DFT results

We ran r²SCAN+rVV10 on the ligand transfer F* + BBr3 → Br* + BFBr2, which hands Br to the added Al atom (originally bonded to 5 F) on α-AlF3(01-12) carrying one AlF3 adspecies (1.92 nm² supercell) and found that its equilibrium length of the newly formed Br-Al bond in the optimized product structure is 2.22 Å.